Computed values

r2SCAN+rVV10 run on Ba₄BiBr₅ [P2/m, no. 10] finished: density = 4.82 g/cm^3, energy above the convex hull of competing phases = 60 meV atom⁻¹, cohesive energy Ec = 4.06 eV atom⁻¹
r2SCAN+U+rVV10 run on KMnO₂ [Pmc2₁, no. 26] finished: density = 4.02 g/cm^3, energy above the convex hull of competing phases = 8 meV atom⁻¹
r2SCAN run on RbLiCaTe₂ [I4̄m2, no. 119] finished: density = 3.45 g/cm^3, energy above the convex hull of competing phases = 107 meV atom⁻¹, cohesive energy Ec = 3.21 eV atom⁻¹
r2SCAN+U run on manganese difluoride (MnF₂) [P3̄m1, no. 164] finished: density = 3.95 g/cm^3, energy above the convex hull of competing phases = 56 meV atom⁻¹; vs measured: MnF2 (P42/mnm): density 3.98 g/cm³ (single crystal)
PBE run on Gd₂CS [R3̄m, no. 166] finished: density = 7.53 g/cm^3, energy above the convex hull of competing phases = -49 meV atom⁻¹, cohesive energy Ec = 5.81 eV atom⁻¹, density of states at the Fermi level = 0.06 per eV per atom
r2SCAN run on Ca₂MgTeO₆ [P2₁/c, no. 14] finished: density = 4.67 g/cm^3, energy above the convex hull of competing phases = -24 meV atom⁻¹, cohesive energy Ec = 5.07 eV atom⁻¹
r2SCAN run on Cu₃WO₆ [P1, no. 1] finished: density = 6.38 g/cm^3, energy above the convex hull of competing phases = 191 meV atom⁻¹, cohesive energy Ec = 4.86 eV atom⁻¹; vs measured: Cu3WO6 (Pa-3): density 6620 kg/m³
PBE run on YRu₂Si₂ [I4/mmm, no. 139] finished: density = 6.89 g/cm^3, energy above the convex hull of competing phases = -152 meV atom⁻¹, cohesive energy Ec = 6.26 eV atom⁻¹, density of states at the Fermi level = 0.48 per eV per atom